Calculated properties

magnesium cadmium nickel oxide (MgCd2Ni2O5) (No. 8) by HISS -> volume 12 Å³/atom
CuInSn (F-43m) by r²SCAN -> lattice constant a 6.349 Å, density 7.711 g/cm³, mean distance to the nearest neighbour 2.749 Å
V-Ta-Mo compound V2Ta2Mo3 (No. 12) by r²SCAN -> computed band gap 0.0 eV
SrPdCuAsSb (No. 129) by PBEsol -> lowest optical phonon at the zone centre (negative if imaginary) 39.77 cm⁻¹